First-principles data

When YAg$_{4}$Zn$_{2}$ (space group I4/mmm, #139) is calculated with r2SCAN, the colour parameter L* is 84, the CIE a* is -1, the CIE 1976 b* coordinate is 11 and the metric chroma C*$_{ab}$ is 11.

We ran r2SCAN+rVV10 on HgSnSe (space group Cmme, #67) and found that its colour parameter L* is 80, its CIE a* is -2, its CIE 1976 b* coordinate is -2 and its metric chroma C*$_{ab}$ is 3.

We ran r2SCAN on Cu$_{6}$AuGe$_{2}$ (space group Immm, #71) and found that its colour parameter L* is 82, its CIE a* is 0.00, its CIE 1976 b* coordinate is 3 and its metric chroma C*$_{ab}$ is 3.

We ran r2SCAN on Ta2WZn (space group P4/mmm) and found that its colour parameter L* is 79, its CIE a* is 3, its CIE 1976 b* coordinate is 4 and its metric chroma C*$_{ab}$ is 5.

We ran r2SCAN on Ba2Pt3AuGa4 (space group P-4m2) and found that its colour parameter L* is 83, its CIE a* is -2, its CIE 1976 b* coordinate is 11 and its metric chroma C*$_{ab}$ is 11.

When Ba$_{4}$BiOTe (space group Cmcm, #63) is calculated with r2SCAN+rVV10, the colour parameter L* is 59, the CIE a* is -4, the CIE 1976 b* coordinate is 1 and the metric chroma C*$_{ab}$ is 4.

We ran r2SCAN on Ba$_{2}$AgAu$_{3}$As$_{4}$ (space group P$\bar{4}$m2, #115) and found that its colour parameter L* is 69, its CIE a* is 1, its CIE 1976 b* coordinate is -1 and its metric chroma C*$_{ab}$ is 2.

We ran r2SCAN on HfPt4Al3 (space group R-3m) and found that its colour parameter L* is 81, its CIE a* is 1, its CIE 1976 b* coordinate is 10 and its metric chroma C*$_{ab}$ is 10.